DFT results

At the r2SCAN level, Mn substituting for Cu in 2H-ScCuO2 (P63/mmc) (1 in 8) shows a net spin moment of the cell of 4 μB and a largest spin moment on one atom of 3.559 μB.
At the HSE06 level, a substitutional Co impurity at the Pd site (next to 8 Pd and 4 Sc) in ScHfPd6 (P4/mmm) (1 out of 24) (remark: doubtful) shows a density of states within about 0.4 eV of the Fermi level of 0.135 states/eV per atom.
According to rev-vdW-DF2, a neutral Zn vacancy in PtZn3 (Pm-3m) (zinc-rich, 32 atoms/cell) (remark: doubtful: it includes the strain energy of another functional's geometry) has a formation energy of 0.6 eV.
At the r2SCAN level, a substitutional Sn impurity at the Bi site (site 1 of 2) in Sc4AsSbBi2 (P2/m) (1 out of 8) shows a substitution energy of 0.8 eV.
According to HSE06, a neutral Mg vacancy (next to 9 Mg and 3 Ni) in Mg5Ni (P-62m) (36-atom cell) has a density of states within about 0.4 eV of the Fermi level of 0.363 states/eV per atom.
At the r2SCAN level, the (010) surface of Mn2TiS4 (C2/m) (8.2 Å film) (remark: doubtful: it includes the strain energy of another functional's geometry) shows a surface energy of 0.4 J/m2.
At the PET-MAD-S 1.6+D3(BJ) (machine-learned potential) level, In5GaAs2Sb4 (C2) (remark: without LO-TO splitting) shows a highest zone-center phonon of 221 cm-1.
According to PET-OMat-S (machine-learned potential), a neutral As interstitial in HfZrTiPdNi3As4 (P1) (33-atom host supercell, chemical potentials taken from the elemental phases) has a formation energy of 1.4 eV.
According to HISS, KAuBr3 (C2/m) has a computed band gap of 1.5 eV.
According to r2SCAN, a film, in (100) orientation, of Pd2Au2Bi (thickness: approx. 14 Å, indexing: ordered cell, substitution: Ag for outermost Au) has a density of states within about 0.2 eV of the Fermi level of 0.398 states/eV per atom.
According to PET-OMat-S (machine-learned potential), SrGeN2 (I-42d) has a volume of 15 Å³/atom.
At the HSE06 level, BeCd4Te5 (100) (Imm2) (8.9 Å thick film) shows an ionization potential of 5.8 eV.
According to PBEsol, a substitutional Ga impurity at the Cu site in tetragonal Cu2CdGeSe4 (1 out of 8) has a substitution energy of 0.6 eV.
According to r2SCAN, LaCu2P2 (I4/mmm) has a volume of 17 Å³/atom.
According to MACE-MPA-0 (machine-learned potential), nadorite (PbSbO2Cl) has a formation energy of -1.5 eV/atom.
According to HSE06, K2CdCl4 (100) (C2/m) (11.5 Å thick film) has a computed smallest direct gap of 5.276 eV.